Calculated properties

B2 RuAl by Meep, on r²SCAN → photomask dense-line image contrast 99.9 %, mask-induced best-focus difference between two pitches 15.8 nm